DFT results

[r2SCAN+rVV10] α-cristobalite SiO₂(101) with a single-silanol density of 4.9 nm⁻², gain peak (mostly the O-H stretch of OH bonded to Hf; the higher in wavenumber of 2 such) in the infrared difference spectrum (after less before, reacting groups only, field normal to the surface, 20 cm-1 line width) of the step O-HfCl(OH)2* + H2O → O-Hf(OH)3* + HCl (earlier: HfCl4 binds at O-H and loses Cl as HCl, then H2O replaces the grafted group's Cl with OH, releasing HCl (twice)), 1.6 nm² cell (remark: such values missed their lab check in r2SCAN+rVV10; the product may have lower forms): harmonic vibrational wavenumber ν̃ = 3928 1/cm